Calculated properties

## ordered In0.5Al0.5Cl3 (C2, #5), +1% biaxial strain in (001), no Poisson relaxation
rVV10 results
remark: without LO-TO splitting
highest zone-center phonon: 344 cm-1

## CaAl2As2 (R-3m, #166)
DFT-PBEsol results
volume: 23.0 Å³/atom

## Hf3Co4Zn (R-3m)
rev-vdW-DF2 results
computed band gap: 0.00 eV

## anatase (TiO2), +1.5% axial strain along [100] at fixed cross-section
PET-MAD-S 1.6+D3(BJ) (machine-learned potential) results
energy relative to the unstrained cell: 2.527 meV/atom
uniaxial stress, positive in tension: 4.741 GPa